* Rb2MnAs2 [Ibam]: DFT (r2SCAN) density 3.77 g/cm³, energy above competing phases 102 meV/atom, cohesive energy 2.61 eV/atom, states at Fermi level 0.43 per eV per atom
* Al₂Au₂La [P4/nmm, No. 129]: DFT (r2SCAN) density 9.37 g/cm³, energy above competing phases -43 meV/atom, cohesive energy 4.42 eV/atom, states at Fermi level 0.54 per eV per atom
* Nb₃Bi₂S₆ [P6₃/mcm, No. 193]: DFT (r2SCAN) density 5.87 g/cm³, energy above competing phases -39 meV/atom, cohesive energy 4.84 eV/atom, states at Fermi level 0.34 per eV per atom
* Cu₄TlTe₃ [Pmmm, No. 47], spin-paired calculation: DFT (r2SCAN) density 6.24 g/cm³, cohesive energy 3.13 eV/atom, states at Fermi level 0.272 per eV per atom